Computed values

When GeHgSe in Pmn2_1, no. 31 is calculated with r²SCAN with spin–orbit coupling (remark: The undoped crystal's own electrons and holes change the coefficient by 10 μV/K or more up to 10¹⁹ per cm³ at 600 K and up to 10²⁰ at 900 K, and the second set's often at heavier doping and lower temperature too. Those values, of which some even have their sign reversed, hang on the gap, and on giving electrons and holes the same relaxation time. r2SCAN usually makes a gap too narrow. HSE06 gives these bands a gap of 0.45 eV), the undoped conductivity over relaxation time (a, 300 K) is 0.0029 ×10¹⁸ per Ω m s, the undoped conductivity over relaxation time (a, 600 K) is 0.31 ×10¹⁸ per Ω m s, the undoped conductivity over relaxation time (a, 900 K) is 1.9 ×10¹⁸ per Ω m s, the undoped conductivity over relaxation time (b, 300 K) is 0.0027 ×10¹⁸ per Ω m s, the undoped conductivity over relaxation time (b, 600 K) is 0.28 ×10¹⁸ per Ω m s and the undoped conductivity over relaxation time (b, 900 K) is 1.7 ×10¹⁸ per Ω m s. When BaSr3Ge2 in Pmc21 is calculated with HSE06 with spin–orbit coupling, the undoped conductivity over relaxation time (c, 300 K) is 2e-05 ×10¹⁸ per Ω m s, the undoped conductivity over relaxation time (c, 600 K) is 0.011 ×10¹⁸ per Ω m s and the undoped conductivity over relaxation time (c, 900 K) is 0.13 ×10¹⁸ per Ω m s.